According to r2SCAN, Sc2ZnGe2 (P4/mbm) (remark: metallic, and in good metals electrons carry most of the heat) has a ratio of bulk to shear moduli (K/G) of 1.57, a longitudinal sound velocity v_L of 5.64 km s⁻¹, a transverse elastic wave velocity v_t of 3.31 km s⁻¹, an average speed of sound of 3.67 km s⁻¹, a Debye temperature of 416 K and a minimal lattice thermal conductivity (k_min) of 0.99 W/m-K.

According to r2SCAN, Y4CON2 (I4/mmm, tetragonal) (remark: metallic, and in good metals electrons carry most of the heat) has a ratio of bulk to shear moduli (K/G) of 1.30, a longitudinal sound velocity v_L of 7.40 km s⁻¹, a transverse elastic wave velocity v_t of 4.56 km s⁻¹, an average speed of sound of 5.03 km s⁻¹, a Debye temperature of 608 K and a minimal lattice thermal conductivity (k_min) of 1.5 W/m-K.

According to r2SCAN, SmOsSi3 (I4mm, tetragonal) (remark: metallic, and in good metals electrons carry most of the heat) has a ratio of bulk to shear moduli (K/G) of 1.98, a longitudinal sound velocity v_L of 5.25 km s⁻¹, a transverse elastic wave velocity v_t of 2.88 km s⁻¹, an average speed of sound of 3.21 km s⁻¹, a Debye temperature of 368 K and a minimal lattice thermal conductivity (k_min) of 0.91 W/m-K.

According to r2SCAN, BaAs2O6 (P-31m, trigonal) has a ratio of bulk to shear moduli (K/G) of 2.04, a longitudinal sound velocity v_L of 6.16 km s⁻¹, a transverse elastic wave velocity v_t of 3.35 km s⁻¹, an average speed of sound of 3.74 km s⁻¹, a Debye temperature of 467 K and a minimal lattice thermal conductivity (k_min) of 1.3 W/m-K.

According to r2SCAN, YMg3Ga2 (Immm) (remark: metallic, and in good metals electrons carry most of the heat) has a ratio of bulk to shear moduli (K/G) of 1.49, a longitudinal sound velocity v_L of 5.18 km s⁻¹, a transverse elastic wave velocity v_t of 3.08 km s⁻¹, an average speed of sound of 3.41 km s⁻¹, a Debye temperature of 364 K and a minimal lattice thermal conductivity (k_min) of 0.81 W/m-K.

According to r2SCAN, Sc4ZnS2 (Cmcm, orthorhombic) (remark: metallic, and in good metals electrons carry most of the heat) has a ratio of bulk to shear moduli (K/G) of 1.92, a longitudinal sound velocity v_L of 6.30 km s⁻¹, a transverse elastic wave velocity v_t of 3.49 km s⁻¹, an average speed of sound of 3.89 km s⁻¹, a Debye temperature of 430 K and a minimal lattice thermal conductivity (k_min) of 1.0 W/m-K.

According to r2SCAN+U, FeIrO4 (I4_1md, tetragonal) has a ratio of bulk to shear moduli (K/G) of 2.53, a longitudinal sound velocity v_L of 6.49 km s⁻¹, a transverse elastic wave velocity v_t of 3.30 km s⁻¹, an average speed of sound of 3.70 km s⁻¹, a Debye temperature of 502 K and a minimal lattice thermal conductivity (k_min) of 1.5 W/m-K.

At the r2SCAN level, Ta4W3Mn (P4/mmm) (remark: metallic, and in good metals electrons carry most of the heat) shows a ratio of bulk to shear moduli (K/G) of 2.80, a longitudinal sound velocity v_L of 4.70 km s⁻¹, a transverse elastic wave velocity v_t of 2.31 km s⁻¹, an average speed of sound of 2.60 km s⁻¹, a Debye temperature of 305 K and a minimal lattice thermal conductivity (k_min) of 0.81 W/m-K.

According to r2SCAN, orthorhombic perovskite potassium calcium fluoride has a ratio of bulk to shear moduli (K/G) of 2.18, a longitudinal sound velocity v_L of 5.58 km s⁻¹, a transverse elastic wave velocity v_t of 2.98 km s⁻¹, an average speed of sound of 3.32 km s⁻¹, a Debye temperature of 388 K and a minimal lattice thermal conductivity (k_min) of 0.99 W/m-K.

According to r2SCAN, Ti6ZnGa (P4/mmm, tetragonal) (remark: metallic, and in good metals electrons carry most of the heat) has a ratio of bulk to shear moduli (K/G) of 1.74, a longitudinal sound velocity v_L of 6.01 km s⁻¹, a transverse elastic wave velocity v_t of 3.43 km s⁻¹, an average speed of sound of 3.81 km s⁻¹, a Debye temperature of 449 K and a minimal lattice thermal conductivity (k_min) of 1.1 W/m-K.

At the r2SCAN level, Er2Mo2C3 (C2/m, monoclinic) (remark: metallic, and in good metals electrons carry most of the heat) shows a ratio of bulk to shear moduli (K/G) of 1.94, a longitudinal sound velocity v_L of 5.61 km s⁻¹, a transverse elastic wave velocity v_t of 3.10 km s⁻¹, an average speed of sound of 3.46 km s⁻¹, a Debye temperature of 422 K and a minimal lattice thermal conductivity (k_min) of 1.1 W/m-K.

At the r2SCAN level, Ta5AuS (F-43m, cubic) (remark: metallic, and in good metals electrons carry most of the heat) shows a ratio of bulk to shear moduli (K/G) of 2.43, a longitudinal sound velocity v_L of 4.50 km s⁻¹, a transverse elastic wave velocity v_t of 2.32 km s⁻¹, an average speed of sound of 2.60 km s⁻¹, a Debye temperature of 297 K and a minimal lattice thermal conductivity (k_min) of 0.75 W/m-K.

At the r2SCAN level, NiPt2In4 (R-3m) (remark: metallic, and in good metals electrons carry most of the heat) shows a ratio of bulk to shear moduli (K/G) of 4.92, a longitudinal sound velocity v_L of 3.55 km s⁻¹, a transverse elastic wave velocity v_t of 1.42 km s⁻¹, an average speed of sound of 1.61 km s⁻¹, a Debye temperature of 175 K and a minimal lattice thermal conductivity (k_min) of 0.48 W/m-K.

According to r2SCAN, LaRuIrP2 (P4/nmm) (remark: metallic, and in good metals electrons carry most of the heat) has a ratio of bulk to shear moduli (K/G) of 1.91, a longitudinal sound velocity v_L of 5.51 km s⁻¹, a transverse elastic wave velocity v_t of 3.06 km s⁻¹, an average speed of sound of 3.41 km s⁻¹, a Debye temperature of 395 K and a minimal lattice thermal conductivity (k_min) of 0.98 W/m-K.

According to r2SCAN+rVV10, CaScSb (P4/nmm, tetragonal) (remark: metallic, and in good metals electrons carry most of the heat) has a ratio of bulk to shear moduli (K/G) of 1.49, a longitudinal sound velocity v_L of 4.89 km s⁻¹, a transverse elastic wave velocity v_t of 2.91 km s⁻¹, an average speed of sound of 3.22 km s⁻¹, a Debye temperature of 320 K and a minimal lattice thermal conductivity (k_min) of 0.66 W/m-K.

At the r2SCAN level, Sm2SiO4Te (Pbcm, orthorhombic) shows a ratio of bulk to shear moduli (K/G) of 2.04, a longitudinal sound velocity v_L of 5.34 km s⁻¹, a transverse elastic wave velocity v_t of 2.91 km s⁻¹, an average speed of sound of 3.24 km s⁻¹, a Debye temperature of 387 K and a minimal lattice thermal conductivity (k_min) of 1.0 W/m-K.

At the r2SCAN level, ScTi2Zn6 (P6/mmm, hexagonal) (remark: metallic, and in good metals electrons carry most of the heat) shows a ratio of bulk to shear moduli (K/G) of 1.44, a longitudinal sound velocity v_L of 5.57 km s⁻¹, a transverse elastic wave velocity v_t of 3.35 km s⁻¹, an average speed of sound of 3.70 km s⁻¹, a Debye temperature of 441 K and a minimal lattice thermal conductivity (k_min) of 1.1 W/m-K.

At the r2SCAN level, Ho6WO12 (R-3, rhombohedral) shows a ratio of bulk to shear moduli (K/G) of 2.15, a longitudinal sound velocity v_L of 5.43 km s⁻¹, a transverse elastic wave velocity v_t of 2.91 km s⁻¹, an average speed of sound of 3.25 km s⁻¹, a Debye temperature of 409 K and a minimal lattice thermal conductivity (k_min) of 1.1 W/m-K.

At the r2SCAN level, ordered CuIn0.5Ga0.5O2 (P-3m1, trigonal) shows a ratio of bulk to shear moduli (K/G) of 3.25, a longitudinal sound velocity v_L of 5.81 km s⁻¹, a transverse elastic wave velocity v_t of 2.71 km s⁻¹, an average speed of sound of 3.06 km s⁻¹, a Debye temperature of 395 K and a minimal lattice thermal conductivity (k_min) of 1.2 W/m-K.

At the r2SCAN level, BiMg2VO6 (Pnma, orthorhombic) shows a ratio of bulk to shear moduli (K/G) of 2.02, a longitudinal sound velocity v_L of 5.33 km s⁻¹, a transverse elastic wave velocity v_t of 2.91 km s⁻¹, an average speed of sound of 3.24 km s⁻¹, a Debye temperature of 409 K and a minimal lattice thermal conductivity (k_min) of 1.1 W/m-K.

At the r2SCAN+U level, Fe2WO6 (Pnnm, orthorhombic) shows a ratio of bulk to shear moduli (K/G) of 2.01, a longitudinal sound velocity v_L of 6.01 km s⁻¹, a transverse elastic wave velocity v_t of 3.29 km s⁻¹, an average speed of sound of 3.66 km s⁻¹, a Debye temperature of 486 K and a minimal lattice thermal conductivity (k_min) of 1.4 W/m-K.

According to r2SCAN, Ba4Rh2In3 (C2/m, monoclinic) (remark: metallic, and in good metals electrons carry most of the heat) has a ratio of bulk to shear moduli (K/G) of 2.31, a longitudinal sound velocity v_L of 2.75 km s⁻¹, a transverse elastic wave velocity v_t of 1.44 km s⁻¹, an average speed of sound of 1.61 km s⁻¹, a Debye temperature of 149 K and a minimal lattice thermal conductivity (k_min) of 0.30 W/m-K.

At the r2SCAN level, La5NiGe2 (Pbam, orthorhombic) (remark: metallic, and in good metals electrons carry most of the heat) shows a ratio of bulk to shear moduli (K/G) of 2.08, a longitudinal sound velocity v_L of 3.67 km s⁻¹, a transverse elastic wave velocity v_t of 1.99 km s⁻¹, an average speed of sound of 2.22 km s⁻¹, a Debye temperature of 215 K and a minimal lattice thermal conductivity (k_min) of 0.45 W/m-K.

According to r2SCAN, CuMg4O5 (I4/mmm) has a ratio of bulk to shear moduli (K/G) of 1.50, a longitudinal sound velocity v_L of 8.71 km s⁻¹, a transverse elastic wave velocity v_t of 5.18 km s⁻¹, an average speed of sound of 5.73 km s⁻¹, a Debye temperature of 811 K and a minimal lattice thermal conductivity (k_min) of 2.4 W/m-K.

At the r2SCAN+U level, NaGdCoWO6 (P2_1, monoclinic) shows a ratio of bulk to shear moduli (K/G) of 2.23, a longitudinal sound velocity v_L of 5.56 km s⁻¹, a transverse elastic wave velocity v_t of 2.94 km s⁻¹, an average speed of sound of 3.29 km s⁻¹, a Debye temperature of 432 K and a minimal lattice thermal conductivity (k_min) of 1.2 W/m-K.

According to r2SCAN, ScRuPdGa (F-43m, cubic) (remark: metallic, and in good metals electrons carry most of the heat) has a ratio of bulk to shear moduli (K/G) of 2.22, a longitudinal sound velocity v_L of 5.52 km s⁻¹, a transverse elastic wave velocity v_t of 2.93 km s⁻¹, an average speed of sound of 3.27 km s⁻¹, a Debye temperature of 394 K and a minimal lattice thermal conductivity (k_min) of 1.0 W/m-K.

At the r2SCAN level, YbMnSi (Pnma, orthorhombic) (remark: metallic, and in good metals electrons carry most of the heat) shows a ratio of bulk to shear moduli (K/G) of 1.31, a longitudinal sound velocity v_L of 4.29 km s⁻¹, a transverse elastic wave velocity v_t of 2.64 km s⁻¹, an average speed of sound of 2.91 km s⁻¹, a Debye temperature of 324 K and a minimal lattice thermal conductivity (k_min) of 0.74 W/m-K.

At the r2SCAN level, V2Co3Ru (Cmmm, orthorhombic) (remark: metallic, and in good metals electrons carry most of the heat) shows a ratio of bulk to shear moduli (K/G) of 1.85, a longitudinal sound velocity v_L of 6.37 km s⁻¹, a transverse elastic wave velocity v_t of 3.57 km s⁻¹, an average speed of sound of 3.97 km s⁻¹, a Debye temperature of 518 K and a minimal lattice thermal conductivity (k_min) of 1.4 W/m-K.

At the r2SCAN+U level, CoFeRhO4 (P4_122, tetragonal) shows a ratio of bulk to shear moduli (K/G) of 3.35, a longitudinal sound velocity v_L of 6.61 km s⁻¹, a transverse elastic wave velocity v_t of 3.06 km s⁻¹, an average speed of sound of 3.44 km s⁻¹, a Debye temperature of 462 K and a minimal lattice thermal conductivity (k_min) of 1.4 W/m-K.

According to r2SCAN, Zn2InGa2 (I4/mmm, tetragonal) (remark: metallic, and in good metals electrons carry most of the heat) has a ratio of bulk to shear moduli (K/G) of 2.19, a longitudinal sound velocity v_L of 3.77 km s⁻¹, a transverse elastic wave velocity v_t of 2.01 km s⁻¹, an average speed of sound of 2.24 km s⁻¹, a Debye temperature of 253 K and a minimal lattice thermal conductivity (k_min) of 0.62 W/m-K.

According to r2SCAN, Ti6GaC (R-3, rhombohedral) (remark: metallic, and in good metals electrons carry most of the heat) has a ratio of bulk to shear moduli (K/G) of 2.10, a longitudinal sound velocity v_L of 6.52 km s⁻¹, a transverse elastic wave velocity v_t of 3.52 km s⁻¹, an average speed of sound of 3.93 km s⁻¹, a Debye temperature of 469 K and a minimal lattice thermal conductivity (k_min) of 1.2 W/m-K.

At the r2SCAN+U level, SnVSbO6 (P4_2nm, tetragonal) shows a ratio of bulk to shear moduli (K/G) of 2.15, a longitudinal sound velocity v_L of 7.46 km s⁻¹, a transverse elastic wave velocity v_t of 3.99 km s⁻¹, an average speed of sound of 4.46 km s⁻¹, a Debye temperature of 590 K and a minimal lattice thermal conductivity (k_min) of 1.7 W/m-K.